* CdAgKSe$_2$ (No. 13): DFT (r2SCAN) directionally averaged hole effective mass (harmonic mean) 0.878 m0
* BaSiSe$_3$ (No. 12): DFT (r2SCAN) (remark: doubtful) directionally averaged hole effective mass (harmonic mean) 1.116 m0
* Rb4AuICl2 (P2/m): r²SCAN+SOC (remark: doubtful) directionally averaged hole effective mass (harmonic mean) 2.366 m0
* ordered In$_{0.5}$Ga$_{0.5}$S (No. 140): LMBJ directionally averaged hole effective mass (harmonic mean) 0.553 m0
* InZnCsBr$_5$Cl (No. 1): DFT (r2SCAN) (remark: doubtful) directionally averaged hole effective mass (harmonic mean) 1.882 m0
* Cd$_3$ZnTe$_3$Se (No. 160): DFT (LDA) directionally averaged hole effective mass (harmonic mean) 0.139 m0
* titanium orthosilicate (No. 186): DFT (r2SCAN) (remark: doubtful) directionally averaged hole effective mass (harmonic mean) 1.875 m0
* W$_2$ZnCaO$_8$ (No. 82): DFT (r2SCAN) (remark: doubtful) directionally averaged hole effective mass (harmonic mean) 2.053 m0
* Bi$_2$S$_2$Te (No. 12): N12 directionally averaged hole effective mass (harmonic mean) 0.939 m0
* PtFrH (No. 63): DFT (r2SCAN) (remark: doubtful) directionally averaged hole effective mass (harmonic mean) 0.718 m0
* trigonal K$_2$PbSnP$_2$ (P3m1): DFT (PBEsol) directionally averaged hole effective mass (harmonic mean) 0.421 m0, G$_H$ 17.30 GPa, modulus of elasticity (Hill average) 43.00 GPa, elastic tensor component C$_{11}$ 59.84 GPa, elastic tensor component C$_{12}$ 18.24 GPa
* ScAgSe$_2$ (No. 122): TASK (remark: doubtful) directionally averaged hole effective mass (harmonic mean) 1.530 m0
* ZnCd$_2$SeTe$_2$ (No. 119): TASK directionally averaged hole effective mass (harmonic mean) 0.296 m0
* Ca3SeC3 (Cmmm): vdW-DF-C09 directionally averaged hole effective mass (harmonic mean) 0.790 m0
* ZrHf$_2$S$_4$Se$_2$ (No. 156): vdW-DF-cx directionally averaged hole effective mass (harmonic mean) 0.289 m0
* MgZn2Se3 (P-4m2): r²SCAN+D3(BJ) directionally averaged hole effective mass (harmonic mean) 0.457 m0